Relaxed structures from a DFT study of the reaction Si-H* + SbCl3 → Si-SbCl2* + HCl (ligand exchange on a hydrogen-ended surface) on Si(100)-(2×1), with one H on each dimer atom

They can include metastable forms and reference structures, such as a clean host or a free molecule. Learned potentials proposed many of the starting structures, and made any amorphous part.

A slab (Cl3H24SbSi56), relaxed in r2SCAN+rVV10 with the first 32 atoms held:
84
Lattice="10.8715 0 0 0 10.8715 0 0 0 27.5" pbc="T T F"
H 0.806 0.806 6.005
H 6.239 0.804 6
H 1.912 1.912 6.005
H 7.35 1.914 6
H 3.524 3.524 6.005
H 8.957 3.522 6
H 4.63 4.63 6.005
H 10.068 4.632 6
H 0.804 6.239 6
H 6.242 6.242 6.005
H 7.348 7.348 6.005
H 1.914 7.35 6
H 3.522 8.957 6
H 8.959 8.959 6.005
H 4.632 10.068 6
H 10.066 10.066 6.005
Si 0 0 6.928
Si 5.436 0 6.928
Si 2.718 2.718 6.928
Si 8.154 2.718 6.928
Si 0 5.436 6.928
Si 5.436 5.436 6.928
Si 2.718 8.154 6.928
Si 8.154 8.154 6.928
Si 4.077 1.359 8.287
Si 9.513 1.359 8.287
Si 1.359 4.077 8.287
Si 6.795 4.077 8.287
Si 4.077 6.795 8.287
Si 9.513 6.795 8.287
Si 1.359 9.513 8.287
Si 6.795 9.513 8.287
Si 8.13 0.023 9.645
Si 5.459 2.694 9.645
Si 10.848 2.741 9.642
Si 8.177 5.412 9.642
Si 2.695 5.458 9.644
Si 0.022 8.131 9.644
Si 5.413 8.178 9.642
Si 2.742 10.849 9.642
Si 1.359 1.359 10.915
Si 4.077 4.076 10.92
Si 6.795 6.795 10.915
Si 9.512 9.513 10.92
Si 6.795 1.36 11.087
Si 9.509 4.073 11.082
Si 1.358 6.793 11.084
Si 4.081 9.517 11.082
Si 0.001 0.002 12.232
Si 2.714 2.717 12.234
Si 5.438 5.437 12.232
Si 8.153 8.15 12.234
Si 5.438 0.002 12.491
Si 8.153 2.717 12.491
Si 10.866 5.43 12.479
Si 2.722 8.158 12.475
Si 9.596 1.286 13.73
Si 3.995 1.435 13.731
Si 1.425 3.997 13.723
Si 6.721 4.16 13.73
Si 4.154 6.727 13.716
Si 9.432 6.86 13.723
Si 6.871 9.431 13.731
Si 1.291 9.59 13.716
Si 4.901 3.259 14.919
Si 3.201 4.953 14.932
Si 10.388 8.637 14.931
Si 8.695 10.337 14.918
Si 2.208 0.503 14.951
Si 0.508 2.211 14.961
Si 7.647 5.943 14.96
Si 5.939 7.643 14.951
H 2.589 0.109 16.34
H 5.246 2.934 16.335
H 2.838 5.32 16.331
H 5.546 8.024 16.34
H 10.756 8.274 16.331
H 8.371 10.682 16.335
H 0.129 2.59 16.352
H 8.026 5.564 16.352
Sb 5.961 0.525 17.412
Cl 7.581 2.146 17.966
Cl 4.268 1.315 18.837
Cl 6.753 9.703 18.838

A slab (Cl3H24SbSi56), relaxed in r2SCAN+rVV10 with the first 32 atoms held:
84
Lattice="10.8715 0 0 0 10.8715 0 0 0 27.5" pbc="T T F"
H 0.806 0.806 6.005
H 6.239 0.804 6
H 1.912 1.912 6.005
H 7.35 1.914 6
H 3.524 3.524 6.005
H 8.957 3.522 6
H 4.63 4.63 6.005
H 10.068 4.632 6
H 0.804 6.239 6
H 6.242 6.242 6.005
H 7.348 7.348 6.005
H 1.914 7.35 6
H 3.522 8.957 6
H 8.959 8.959 6.005
H 4.632 10.068 6
H 10.066 10.066 6.005
Si 0 0 6.928
Si 5.436 0 6.928
Si 2.718 2.718 6.928
Si 8.154 2.718 6.928
Si 0 5.436 6.928
Si 5.436 5.436 6.928
Si 2.718 8.154 6.928
Si 8.154 8.154 6.928
Si 4.077 1.359 8.287
Si 9.513 1.359 8.287
Si 1.359 4.077 8.287
Si 6.795 4.077 8.287
Si 4.077 6.795 8.287
Si 9.513 6.795 8.287
Si 1.359 9.513 8.287
Si 6.795 9.513 8.287
Si 8.129 0.023 9.644
Si 5.459 2.691 9.642
Si 10.85 2.741 9.643
Si 8.177 5.416 9.643
Si 2.694 5.458 9.644
Si 0.019 8.131 9.643
Si 5.413 8.179 9.644
Si 2.745 10.848 9.642
Si 1.367 1.361 10.913
Si 4.075 4.069 10.914
Si 6.796 6.8 10.92
Si 9.508 9.511 10.92
Si 6.79 1.354 11.087
Si 9.512 4.08 11.081
Si 1.356 6.795 11.081
Si 4.081 9.517 11.087
Si 2.722 2.714 12.241
Si 5.439 5.427 12.22
Si 8.146 8.161 12.249
Si 0.01 10.869 12.219
Si 5.431 0.004 12.503
Si 8.149 2.721 12.475
Si -0.001 5.436 12.484
Si 2.716 8.158 12.476
Si 9.602 1.295 13.695
Si 3.997 1.438 13.749
Si 1.434 4.001 13.724
Si 6.712 4.147 13.722
Si 4.142 6.705 13.696
Si 9.436 6.871 13.728
Si 1.289 9.595 13.722
Si 6.862 9.443 13.758
Si 0.501 2.215 14.941
Si 3.221 4.934 14.94
Si 7.648 5.931 14.94
Si 5.93 7.613 14.921
Si 10.376 8.659 14.94
Si 8.694 10.377 14.916
Si 2.2 0.51 14.957
Si 4.925 3.236 14.957
H 0.101 2.59 16.329
H 2.845 5.334 16.328
H 8.011 5.565 16.342
H 5.488 7.914 16.319
H 10.741 8.298 16.342
H 8.393 10.822 16.314
H 2.546 0.128 16.355
H 5.307 2.89 16.354
Cl 5.48 10.836 17.265
Sb 7.051 9.299 18.134
Cl 8.125 10.807 19.578
Cl 5.611 8.319 19.708

A slab (Cl3H24SbSi56), relaxed in r2SCAN+rVV10 with the first 32 atoms held:
84
Lattice="10.8715 0 0 0 10.8715 0 0 0 27.5" pbc="T T F"
H 0.806 0.806 6.005
H 6.239 0.804 6
H 1.912 1.912 6.005
H 7.35 1.914 6
H 3.524 3.524 6.005
H 8.957 3.522 6
H 4.63 4.63 6.005
H 10.068 4.632 6
H 0.804 6.239 6
H 6.242 6.242 6.005
H 7.348 7.348 6.005
H 1.914 7.35 6
H 3.522 8.957 6
H 8.959 8.959 6.005
H 4.632 10.068 6
H 10.066 10.066 6.005
Si 0 0 6.928
Si 5.436 0 6.928
Si 2.718 2.718 6.928
Si 8.154 2.718 6.928
Si 0 5.436 6.928
Si 5.436 5.436 6.928
Si 2.718 8.154 6.928
Si 8.154 8.154 6.928
Si 4.077 1.359 8.287
Si 9.513 1.359 8.287
Si 1.359 4.077 8.287
Si 6.795 4.077 8.287
Si 4.077 6.795 8.287
Si 9.513 6.795 8.287
Si 1.359 9.513 8.287
Si 6.795 9.513 8.287
Si 8.13 0.023 9.644
Si 5.459 2.692 9.642
Si 10.848 2.742 9.643
Si 8.177 5.415 9.643
Si 2.694 5.459 9.644
Si 0.021 8.13 9.644
Si 5.413 8.177 9.644
Si 2.744 10.848 9.642
Si 1.364 1.361 10.912
Si 4.075 4.072 10.914
Si 6.795 6.797 10.92
Si 9.51 9.511 10.92
Si 6.794 1.357 11.085
Si 9.513 4.081 11.083
Si 1.355 6.794 11.084
Si 4.079 9.514 11.085
Si 2.718 2.717 12.235
Si 5.437 5.428 12.225
Si 8.149 8.157 12.244
Si 0.009 10.87 12.223
Si 5.433 0.002 12.492
Si 8.153 2.722 12.479
Si -0.001 5.436 12.491
Si 2.715 8.155 12.48
Si 9.605 1.294 13.703
Si 3.998 1.437 13.732
Si 1.436 3.999 13.73
Si 6.713 4.148 13.726
Si 4.143 6.705 13.706
Si 9.434 6.873 13.733
Si 6.865 9.441 13.743
Si 1.289 9.595 13.724
Si 0.509 2.21 14.95
Si 3.226 4.927 14.949
Si 7.64 5.938 14.945
Si 5.925 7.63 14.927
Si 10.371 8.666 14.942
Si 8.68 10.382 14.92
Si 2.213 0.507 14.956
Si 4.929 3.223 14.955
H 2.59 0.123 16.347
H 0.113 2.586 16.338
H 5.311 2.844 16.346
H 2.849 5.321 16.337
H 8.006 5.567 16.346
H 5.497 7.976 16.319
H 10.743 8.301 16.342
H 8.336 10.817 16.31
Sb 7.766 8.639 18.04
Cl 6.117 10.288 18.364
Cl 9.449 9.649 19.331
Cl 6.975 7.126 19.649

A slab (Cl3H24SbSi56), relaxed in r2SCAN+rVV10 with the first 32 atoms held:
84
Lattice="10.8715 0 0 0 10.8715 0 0 0 27.5" pbc="T T F"
H 0.806 0.806 6.006
H 6.239 0.804 6
H 1.912 1.912 6.006
H 7.35 1.914 6
H 3.524 3.524 6.006
H 8.957 3.522 6
H 4.63 4.63 6.006
H 10.068 4.632 6
H 0.804 6.239 6
H 6.242 6.242 6.006
H 7.348 7.348 6.006
H 1.914 7.35 6
H 3.522 8.957 6
H 8.959 8.959 6.006
H 4.632 10.068 6
H 10.066 10.066 6.006
Si 0 0 6.928
Si 5.436 0 6.928
Si 2.718 2.718 6.928
Si 8.154 2.718 6.928
Si 0 5.436 6.928
Si 5.436 5.436 6.928
Si 2.718 8.154 6.928
Si 8.154 8.154 6.928
Si 4.077 1.359 8.287
Si 9.513 1.359 8.287
Si 1.359 4.077 8.287
Si 6.795 4.077 8.287
Si 4.077 6.795 8.287
Si 9.513 6.795 8.287
Si 1.359 9.513 8.287
Si 6.795 9.513 8.287
Si 8.129 0.023 9.642
Si 5.458 2.694 9.642
Si 10.849 2.741 9.644
Si 8.177 5.414 9.644
Si 2.695 5.46 9.642
Si 0.024 8.131 9.642
Si 5.413 8.178 9.645
Si 2.742 10.849 9.645
Si 1.36 1.359 10.92
Si 4.077 4.077 10.915
Si 6.795 6.796 10.92
Si 9.512 9.513 10.915
Si 6.79 1.355 11.082
Si 9.514 4.078 11.084
Si 1.363 6.798 11.082
Si 4.076 9.512 11.087
Si 2.718 2.722 12.234
Si 5.434 5.435 12.231
Si 8.157 8.154 12.234
Si -0.001 10.87 12.231
Si 8.15 2.714 12.475
Si 0.006 5.441 12.48
Si 2.719 8.155 12.491
Si 5.434 10.869 12.491
Si 9.581 1.282 13.715
Si 4.001 1.44 13.731
Si 1.439 4.011 13.723
Si 6.718 4.146 13.715
Si 4.151 6.711 13.729
Si 9.447 6.875 13.723
Si 6.876 9.436 13.731
Si 1.275 9.586 13.729
Si 2.178 0.534 14.919
Si 0.484 2.234 14.932
Si 4.933 3.229 14.95
Si 7.67 5.92 14.932
Si 5.97 7.614 14.919
Si 3.225 4.928 14.96
Si 10.364 8.661 14.96
Si 8.664 10.369 14.95
H 2.502 0.186 16.335
H 0.115 2.597 16.331
H 5.329 2.849 16.338
H 8.034 5.551 16.331
H 5.622 7.938 16.335
H 8.284 10.764 16.339
H 2.847 5.308 16.351
H 10.743 8.283 16.351
Sb 4.921 10.36 17.412
Cl 3.308 8.746 18.001
Cl 4.141 1.196 18.827
Cl 6.628 9.584 18.83

A slab (Cl2H23SbSi56), relaxed in r2SCAN+rVV10 with the first 32 atoms held:
82
Lattice="10.8715 0 0 0 10.8715 0 0 0 27.5" pbc="T T F"
H 0.806 0.806 6.005
H 6.239 0.804 6
H 1.912 1.912 6.005
H 7.35 1.914 6
H 3.524 3.524 6.005
H 8.957 3.522 6
H 4.63 4.63 6.005
H 10.068 4.632 6
H 0.804 6.239 6
H 6.242 6.242 6.005
H 7.348 7.348 6.005
H 1.914 7.35 6
H 3.522 8.957 6
H 8.959 8.959 6.005
H 4.632 10.068 6
H 10.066 10.066 6.005
Si 0 0 6.928
Si 5.436 0 6.928
Si 2.718 2.718 6.928
Si 8.154 2.718 6.928
Si 0 5.436 6.928
Si 5.436 5.436 6.928
Si 2.718 8.154 6.928
Si 8.154 8.154 6.928
Si 4.077 1.359 8.287
Si 9.513 1.359 8.287
Si 1.359 4.077 8.287
Si 6.795 4.077 8.287
Si 4.077 6.795 8.287
Si 9.513 6.795 8.287
Si 1.359 9.513 8.287
Si 6.795 9.513 8.287
Si 8.131 0.024 9.645
Si 5.461 2.695 9.644
Si 10.846 2.74 9.643
Si 8.175 5.412 9.642
Si 2.696 5.459 9.643
Si 0.022 8.133 9.644
Si 5.412 8.176 9.643
Si 2.741 10.848 9.641
Si 1.358 1.357 10.913
Si 4.081 4.079 10.916
Si 6.79 6.791 10.916
Si 9.514 9.517 10.922
Si 6.799 1.361 11.088
Si 9.504 4.071 11.083
Si 1.358 6.796 11.082
Si 4.078 9.515 11.082
Si 0.003 0.003 12.241
Si 2.717 2.718 12.22
Si 5.44 5.43 12.241
Si 8.151 8.152 12.227
Si 5.434 0.007 12.483
Si 8.15 2.718 12.502
Si 10.866 5.43 12.471
Si 2.719 8.158 12.482
Si 9.608 1.299 13.739
Si 3.992 1.439 13.717
Si 1.431 3.998 13.704
Si 4.151 6.722 13.72
Si 9.427 6.858 13.711
Si 6.865 9.434 13.72
Si 1.289 9.592 13.729
Si 6.708 4.146 13.751
Si 4.892 3.234 14.948
Si 3.202 4.94 14.928
Si 5.942 7.643 14.943
Si 10.377 8.628 14.93
Si 8.689 10.343 14.908
Si 2.217 0.508 14.952
Si 0.53 2.222 14.96
Si 7.646 5.94 14.952
H 2.625 0.131 16.337
H 0.193 2.643 16.345
H 2.815 5.316 16.32
H 8.033 5.584 16.349
H 5.566 8.029 16.337
H 10.733 8.237 16.325
H 5.202 2.861 16.354
Cl 8.048 2.45 16.936
Sb 8.152 0.118 17.386
Cl 10.431 0.043 18.038

A slab (Cl2H23SbSi56), relaxed in r2SCAN+rVV10 with the first 32 atoms held:
82
Lattice="10.8715 0 0 0 10.8715 0 0 0 27.5" pbc="T T F"
H 0.806 0.806 6.005
H 6.239 0.804 6
H 1.912 1.912 6.005
H 7.35 1.914 6
H 3.524 3.524 6.005
H 8.957 3.522 6
H 4.63 4.63 6.005
H 10.068 4.632 6
H 0.804 6.239 6
H 6.242 6.242 6.005
H 7.348 7.348 6.005
H 1.914 7.35 6
H 3.522 8.957 6
H 8.959 8.959 6.005
H 4.632 10.068 6
H 10.066 10.066 6.005
Si 0 0 6.928
Si 5.436 0 6.928
Si 2.718 2.718 6.928
Si 8.154 2.718 6.928
Si 0 5.436 6.928
Si 5.436 5.436 6.928
Si 2.718 8.154 6.928
Si 8.154 8.154 6.928
Si 4.077 1.359 8.287
Si 9.513 1.359 8.287
Si 1.359 4.077 8.287
Si 6.795 4.077 8.287
Si 4.077 6.795 8.287
Si 9.513 6.795 8.287
Si 1.359 9.513 8.287
Si 6.795 9.513 8.287
Si 8.131 0.023 9.644
Si 5.462 2.692 9.643
Si 10.847 2.741 9.644
Si 8.176 5.413 9.642
Si 2.697 5.457 9.643
Si 0.022 8.132 9.644
Si 5.413 8.178 9.644
Si 2.741 10.849 9.642
Si 1.36 1.36 10.916
Si 4.081 4.074 10.915
Si 6.794 6.793 10.918
Si 9.512 9.515 10.92
Si 6.797 1.356 11.087
Si 9.506 4.075 11.084
Si 1.359 6.794 11.08
Si 4.079 9.519 11.083
Si 0 0.004 12.235
Si 2.724 2.714 12.23
Si 5.441 5.428 12.232
Si 8.151 8.156 12.235
Si 5.433 0.008 12.493
Si 8.148 2.719 12.492
Si 10.868 5.434 12.477
Si 2.72 8.156 12.476
Si 9.599 1.297 13.732
Si 4.006 1.444 13.737
Si 1.433 4.001 13.708
Si 6.711 4.146 13.741
Si 4.152 6.719 13.709
Si 9.434 6.866 13.72
Si 6.853 9.425 13.729
Si 1.29 9.593 13.72
Si 2.222 0.504 14.944
Si 0.53 2.211 14.946
Si 3.208 4.944 14.926
Si 7.65 5.937 14.943
Si 5.94 7.625 14.944
Si 10.373 8.654 14.932
Si 8.665 10.356 14.911
Si 4.904 3.248 14.958
H 2.58 0.121 16.342
H 0.201 2.595 16.347
H 2.822 5.329 16.316
H 8.034 5.579 16.339
H 5.56 7.96 16.344
H 10.735 8.292 16.336
H 5.229 2.918 16.368
Cl 5.66 0.003 17.035
Cl 8.141 2.507 16.964
Sb 8.006 0.171 17.365

A slab (Cl2H23SbSi56), relaxed in r2SCAN+rVV10 with the first 32 atoms held:
82
Lattice="10.8715 0 0 0 10.8715 0 0 0 27.5" pbc="T T F"
H 0.806 0.806 6.005
H 6.239 0.804 6
H 1.912 1.912 6.005
H 7.35 1.914 6
H 3.524 3.524 6.005
H 8.957 3.522 6
H 4.63 4.63 6.005
H 10.068 4.632 6
H 0.804 6.239 6
H 6.242 6.242 6.005
H 7.348 7.348 6.005
H 1.914 7.35 6
H 3.522 8.957 6
H 8.959 8.959 6.005
H 4.632 10.068 6
H 10.066 10.066 6.005
Si 0 0 6.928
Si 5.436 0 6.928
Si 2.718 2.718 6.928
Si 8.154 2.718 6.928
Si 0 5.436 6.928
Si 5.436 5.436 6.928
Si 2.718 8.154 6.928
Si 8.154 8.154 6.928
Si 4.077 1.359 8.287
Si 9.513 1.359 8.287
Si 1.359 4.077 8.287
Si 6.795 4.077 8.287
Si 4.077 6.795 8.287
Si 9.513 6.795 8.287
Si 1.359 9.513 8.287
Si 6.795 9.513 8.287
Si 8.13 0.023 9.644
Si 5.461 2.692 9.643
Si 10.847 2.741 9.644
Si 8.176 5.413 9.642
Si 2.696 5.457 9.643
Si 0.022 8.132 9.644
Si 5.412 8.178 9.644
Si 2.741 10.85 9.642
Si 1.36 1.36 10.917
Si 4.08 4.073 10.915
Si 6.793 6.793 10.917
Si 9.511 9.514 10.92
Si 6.796 1.356 11.087
Si 9.506 4.075 11.083
Si 1.359 6.795 11.08
Si 4.078 9.519 11.084
Si -0.001 0.003 12.235
Si 2.725 2.713 12.232
Si 5.44 5.429 12.231
Si 8.151 8.154 12.234
Si 5.433 0.007 12.493
Si 8.146 2.72 12.492
Si 10.868 5.434 12.476
Si 2.719 8.157 12.476
Si 9.6 1.301 13.729
Si 4.006 1.443 13.741
Si 1.434 4.002 13.708
Si 6.71 4.147 13.739
Si 4.152 6.72 13.708
Si 9.433 6.865 13.72
Si 6.854 9.424 13.728
Si 1.289 9.593 13.72
Si 2.218 0.504 14.944
Si 0.529 2.214 14.945
Si 3.207 4.946 14.926
Si 7.65 5.934 14.943
Si 5.941 7.623 14.944
Si 10.371 8.655 14.932
Si 8.667 10.358 14.905
Si 4.904 3.25 14.957
H 2.571 0.122 16.343
H 0.198 2.596 16.345
H 2.821 5.333 16.315
H 8.032 5.579 16.341
H 5.56 7.954 16.345
H 10.729 8.296 16.338
H 5.234 2.924 16.368
Cl 5.638 0.008 16.964
Cl 8.149 2.499 16.984
Sb 7.977 0.159 17.352
